Calculated properties

With DFT (r2SCAN), we obtain for HfTaIr$_{4}$Zn$_{2}$ intermetallic (P4/mmm, tetragonal) a ρ$_{calc}$ of 17.23 g cm⁻³, an avg. NN distance r$_{NN}$ of 2.696 Å, a unit-cell parameter a of 4.186 Å, a unit-cell parameter c of 6.923 Å and an average distance from the Ta site to its 8 nearest neighbors of 2.676 Å.

With optB88-vdW, we obtain for hafnium tungstate (P$\bar{3}$m1, trigonal) a V/N of 16.1 Å3/atom.

With rVV10, we obtain for ZrReSe$_{3}$Te (P3m1, trigonal) (at p = 4 GPa) a V/N of 23.0 Å3/atom.

With SevenNet-l3i5 (machine-learned potential), we obtain for Ga$_{2}$Al$_{2}$N$_{3}$P (P3m1, trigonal) a Voigt–Reuss–Hill shear modulus of 39.23 GPa, a polycrystalline Young's modulus (Hill) of 106.5 GPa, a C11 of 176.7 GPa, a C12 of 72.86 GPa, a C13 of 102.3 GPa and a C33 of 242.6 GPa.